{"formula": "cyclo[C(CHO)CHCHCHCH]* + O* → cyclo[C(CO)CHCHCHCH]* + OH* on Rh(100)", "xc": "harmonic transition-state theory on RPBE//rev-vdW-DF2", "common logarithm of the rate constant of the forward reaction in s⁻¹ per site, at 200 °C and unit coverages": 3.9, "common logarithm of the rate constant of the forward reaction in s⁻¹ per site, at 300 °C and unit coverages": 5.4, "common logarithm of the rate constant of the forward reaction in s⁻¹ per site, at 400 °C and unit coverages": 6.4, "log10 of the reverse rate constant in s⁻¹ at 300 °C, per site at unit coverages": 2.7}
{"formula": "breakup of surface-bound Ir(CH2CHCH2)3 into adsorbed Ir(CH2CHCH2)2 and CH2CHCH2 fragments on the (211) face of iridium already carrying 7.7 CO per square nanometer", "case": "periodic surface cell of 1.82 square nanometres", "xc": "harmonic transition-state theory on optB88-vdW//rev-vdW-DF2", "remark": "the same calculation in rev-vdW-DF2 missed its lab check on clean surfaces' barriers; may be too fast, as any rise to the separated fragments isn't counted", "200 °C forward rate constant, log10(k/s⁻¹)": 8.1, "300 °C forward rate constant, log10(k/s⁻¹)": 8.9, "400 °C forward rate constant, log10(k/s⁻¹)": 9.4}
{"formula": "reaction Ru(CH2CHCHCH2)(PhEt)* → Ru(cyclo[C(CHCH3)CHCHCHCHCH])(CH2CHCHCH2)* + H* on Ru(0001) precovered with 1.3 PhEt per nm²", "case": "1.59 nm² cell, PhEt: ethylbenzene", "xc": "harmonic transition-state theory on rev-vdW-DF2", "remark": "this method missed its lab check on clean surfaces' barriers; an adsorbate's ring lies on the surface, and has nearly left its metal; may be too fast, as any rise to the separated fragments isn't counted", "200 °C forward rate constant, log10(k/s⁻¹)": 9.1, "300 °C forward rate constant, log10(k/s⁻¹)": 9.7, "400 °C forward rate constant, log10(k/s⁻¹)": 10.1}
{"formula": "H2O2* + O* → OOH* + OH* on Mo(110) predosed to 10.7 O per nm²", "case": "periodic surface cell of 1.12 square nanometres", "xc": "harmonic transition-state theory on r2SCAN+rVV10//rev-vdW-DF2", "remark": "the same calculation in rev-vdW-DF2 missed its lab check on clean surfaces' barriers; an adsorbed state may be short-lived; the layer has a lower arrangement that the search missed; the layer rearranges into a higher form than its reference, and a lower one may exist; only an estimate, as no saddle converged", "common logarithm of the rate constant of the forward reaction in s⁻¹ per site, at 200 °C and unit coverages": 8.3, "common logarithm of the rate constant of the forward reaction in s⁻¹ per site, at 300 °C and unit coverages": 9.0, "common logarithm of the rate constant of the forward reaction in s⁻¹ per site, at 400 °C and unit coverages": 9.6}